Simulation summary

Calculations on amorphous Ge23Sb23Se54 with r2SCAN+rVV10 (remark: a learned potential made the glass; this method failed its lab check; its conductivities tend to be low) yield a Allen-Feldman thermal conductivity at 300 K of 0.160 W/(m K) and a thermal diffusivity at 300 K of 0.118 mm²/s.
Calculations on amorphous (Ta2O5)0.37(SiO2)0.137(TeO2)0.493 with r2SCAN+rVV10 (remark: a learned potential made the glass; this method failed its lab check; its conductivities tend to be low) yield a Allen-Feldman thermal conductivity at 300 K of 0.580 W/(m K) and a thermal diffusivity at 300 K of 0.278 mm²/s.
Calculations on amorphous (SnO2)0.67(ZnO)0.26(WO3)0.07 with r2SCAN+rVV10 (remark: a learned potential made the glass; this method failed its lab check; its conductivities tend to be low) yield a Allen-Feldman thermal conductivity at 300 K of 0.750 W/(m K) and a thermal diffusivity at 300 K of 0.307 mm²/s.
With r2SCAN+rVV10, we obtain for a-Ti21.3Bi5.8Te7.2O65.7 (remark: a learned potential made the glass; this method failed its lab check; its conductivities tend to be low) a Allen-Feldman thermal conductivity at 300 K of 0.782 W/(m K) and a thermal diffusivity at 300 K of 0.334 mm²/s.
Calculations on amorphous (ZnO)0.598(In2O3)0.087(SnO2)0.163(SiO2)0.152 with r2SCAN+rVV10 (remark: a learned potential made the glass; this method failed its lab check; its conductivities tend to be low) yield a Allen-Feldman thermal conductivity at 300 K of 0.713 W/(m K) and a thermal diffusivity at 300 K of 0.281 mm²/s.
With r2SCAN+rVV10, we obtain for amorphous Zn31Mg30In29Ga10 oxide (remark: a learned potential made the glass; this method failed its lab check; its conductivities tend to be low) a Allen-Feldman thermal conductivity at 300 K of 0.838 W/(m K) and a thermal diffusivity at 300 K of 0.317 mm²/s.
Calculations on amorphous Sb59Se41 with r2SCAN+rVV10 (remark: a learned potential made the glass; this method failed its lab check; its conductivities tend to be low) yield a Allen-Feldman thermal conductivity at 300 K of 0.160 W/(m K) and a thermal diffusivity at 300 K of 0.124 mm²/s.
Calculations on amorphous Si0.66Al0.34O0.563N0.845 with r2SCAN+rVV10 (remark: a learned potential made the glass; this method failed its lab check; its conductivities tend to be low) yield a Allen-Feldman thermal conductivity at 300 K of 1.31 W/(m K) and a thermal diffusivity at 300 K of 0.609 mm²/s.
With r2SCAN+rVV10, we obtain for amorphous Ge27Si22Sb12Se39 (remark: a learned potential made the glass; this method failed its lab check; its conductivities tend to be low) a Allen-Feldman thermal conductivity at 300 K of 0.189 W/(m K) and a thermal diffusivity at 300 K of 0.135 mm²/s.
With r2SCAN+rVV10, we obtain for amorphous (HfO2)0.895(Al2O3)0.105 (remark: a learned potential made the glass; this method failed its lab check; its conductivities tend to be low) a Allen-Feldman thermal conductivity at 300 K of 0.868 W/(m K) and a thermal diffusivity at 300 K of 0.337 mm²/s.
Calculations on amorphous (HfO2)0.919(Al2O3)0.081 with r2SCAN+rVV10 (remark: a learned potential made the glass; this method failed its lab check; its conductivities tend to be low) yield a Allen-Feldman thermal conductivity at 300 K of 0.830 W/(m K) and a thermal diffusivity at 300 K of 0.326 mm²/s.
With r2SCAN+rVV10, we obtain for amorphous Ge29As12Te59 (remark: a learned potential made the glass; this method failed its lab check; its conductivities tend to be low) a Allen-Feldman thermal conductivity at 300 K of 0.134 W/(m K) and a thermal diffusivity at 300 K of 0.110 mm²/s.
Calculations on amorphous (ZrO2)0.54(Al2O3)0.248(Ta2O5)0.212 with r2SCAN+rVV10 (remark: a learned potential made the glass; this method failed its lab check; its conductivities tend to be low) yield a Allen-Feldman thermal conductivity at 300 K of 0.888 W/(m K) and a thermal diffusivity at 300 K of 0.370 mm²/s.
Calculations on amorphous Hf64Zr36 oxide with r2SCAN+rVV10 (remark: a learned potential made the glass; this method failed its lab check; its conductivities tend to be low) yield a Allen-Feldman thermal conductivity at 300 K of 0.893 W/(m K) and a thermal diffusivity at 300 K of 0.351 mm²/s.
Calculations on amorphous (HfO2)0.628(SiO2)0.309(Y2O3)0.064 with r2SCAN+rVV10 (remark: a learned potential made the glass; this method failed its lab check; its conductivities tend to be low) yield a Allen-Feldman thermal conductivity at 300 K of 0.704 W/(m K) and a thermal diffusivity at 300 K of 0.305 mm²/s.
With r2SCAN+rVV10, we obtain for amorphous Hf0.67La0.33O0.995N0.56 (remark: a learned potential made the glass; this method failed its lab check; its conductivities tend to be low) a Allen-Feldman thermal conductivity at 300 K of 0.755 W/(m K) and a thermal diffusivity at 300 K of 0.334 mm²/s.